Simulation summary

Within r2SCAN on r2SCAN+rVV10 geometries, an N atom (in C8H25MoN4; bonded to H, 2 C and Mo; donating an H bond to O) of reacted Mo(NMe2)4 (turned into C8H25MoN4 (with H from the slab, on O)) on OH-terminated amorphous Al2O3 (7.2 OH nm⁻²) (coverage 0.90 per nm²) (remark: one small patch, and a learned potential made the glass; the surface is metastable, as it has a lower form; other products may be lower) is found to have a Bader charge on N in the ground state of -1.23 e, an atoms-in-molecules (AIM) charge on N with the core vacancy present and its charge counted of -1.24 e and an adsorbate Bader electron gain in the core-hole state (overstates charge transfer) of 0.11.
An N atom (in a molecule with no bond to the surface; bonded to N and C; accepting an H bond from O) of intact adsorbed benzotriazole on α-cristobalite SiO2(101) surface with 4.9 single silanol groups per nm² (coverage 0.61 per nm²) was studied in r2SCAN on r2SCAN+rVV10 geometries, where its Bader charge on N in the ground state equals -0.66 e, its atoms-in-molecules (AIM) charge on N with the core vacancy present and its charge counted equals -0.76 e and its adsorbate Bader electron gain in the core-hole state (overstates charge transfer) equals 0.10.
A H interstitial (H_i) in AlN (charge -1, atom: N with 4 Al at 1.84 to 1.91 Å, 2.3 Å from the defect) was studied in r2SCAN meta-GGA, where its ground-state Bader charge of N equals -2.38 e and its Δq_Bader(N) relative to the pristine bulk equals 0.02 e.
Within r2SCAN meta-GGA, Sb on the Si site (Sb_Si) in beta-Si3N4 (charge +1) is found to have an average Bader charge of 4 N atoms 1.9 Å from the defect center of -2.02 e, a QTAIM charge of a single N atom 2.9 Å away from the defect centre of -2.30 e, an average Bader charge of 3 Si atoms 3.0 Å from the defect center of 3.09 e, an average Bader charge of 3 Si atoms 3.1 Å from the defect center of 3.09 e, an average Bader charge of 2 Si atoms 3.2 Å from the defect center of 3.09 e and an average Bader charge of 3 N atoms 3.3 Å from the defect center of -2.31 e.
An N atom (in C5H9N2, which has no bond to the surface; bonded to 3 C; one of 2 alike) of reacted 1,3-dimethylimidazol-2-ylidene (turned into C5H9N2 (with H from the slab, with no bond to the surface)) on Ru(0001), with a full layer of H in fcc hollows (coverage 0.99 per nm²) was studied in r2SCAN on r2SCAN+rVV10 geometries (remark: other products may be lower; a charge-transfer final state, so the main line may lie higher), where its atoms-in-molecules (AIM) charge on N with the core vacancy present and its charge counted equals -1.22 e and its adsorbate Bader electron gain in the core-hole state (overstates charge transfer) equals 0.89.
F on N's site in wurtzite GaN [P63mc] (charge 0) was studied in r2SCAN meta-GGA, where its QTAIM charge of a single N atom 3.3 Å away from the defect centre equals -1.61 e, its QTAIM charge of a single N atom 3.4 Å away from the defect centre equals -1.60 e, its QTAIM charge of a single N atom 4.1 Å away from the defect centre equals -1.61 e and its QTAIM charge of a single N atom 4.2 Å away from the defect centre equals -1.61 e.
An N atom (in C2H6HfN; bonded to 2 C and Hf) of the adsorbed product of the step O-H* + (O)2Hf(NMe2)2* → (O)3Hf(NMe2)* + HNMe2 (earlier: Hf(NMe2)4 binds at O-H and loses NMe2 as HNMe2, then the grafted group loses NMe2 as HNMe2 to another O-H) on hydroxylated monoclinic HfO2(-111) surface (2.3 terminal OH/nm², 2.3 bridging OH/nm²) (coverage 0.76 per nm²) was studied in r2SCAN on r2SCAN+rVV10 geometries (remark: the product may have lower forms), where its Bader charge on N in the ground state equals -1.33 e, its atoms-in-molecules (AIM) charge on N with the core vacancy present and its charge counted equals -1.20 e and its adsorbate Bader electron gain in the core-hole state (overstates charge transfer) equals 0.24.